- intermetallic Ca₂ZnSn in Amm2: PET-OMAD-S (machine-learned potential) bulk modulus 35 GPa
- beta-silicon nitride in P6₃/m, point defect V_N⁰ (site 2 of 2), Si-rich environment, 28 atoms per supercell: SevenNet-l3i5 (machine-learned potential) energy of formation 3.31 eV
- manganese iron telluride MnFeTe₂ in P3̄m1, (101̄0) surface plane, film 14.4 angstroms in thickness: LDA density of states within about 0.2 eV of the Fermi energy 0.842 states/eV per atom, spin polarisation near the Fermi level -13.58 %, maximum site-projected spin moment 3.521 μ_B
- chalcopyrite silver indium selenide in I4̄2d, point defect Ag_In⁰, supercell size: 32 atoms: r²SCAN mean outward displacement of first-shell atoms from the defect site -0.004 Å, maximum change in position of a host atom 0.115 Å
- Cs₂Mg₂Br₃I₃ in P6̄m2, point defect Cu_Mg, 1 in every 6 substituted: LDA (remark: doubtful: it includes the strain energy of another functional's geometry) substitution energy E_sub 3.80 eV
- Ga5AlPAs5 in Pm, Zn substituting for Ga (site 1 of 5), 1 in 10: GGA-PBE a-axis lattice constant 6.963 Å, lattice parameter b 4.022 Å, unit-cell edge length c 9.917 Å, average distance from the dopant site to its 4 nearest neighbors 2.453 Å, ΔV/V (per-atom volumes) -0.307 %
- alpha-Ti in P63/mmc, (0001) surface, 11.6 Å film: r²SCAN surface energy per unit area 2.19 J m-2; vs expt.: Ti (P63/mmc): mean surface energy = 1.7 J/m²
- tin lead oxide SnPb₃O₄ in I4mm, free-standing 2D crystal, number of layers: 1: rev-vdW-DF2 mean distance to the closest neighbouring atom 2.272 Å, thickness t measured between outermost atomic centres 2.487 Å, a-axis lattice constant 5.573 Å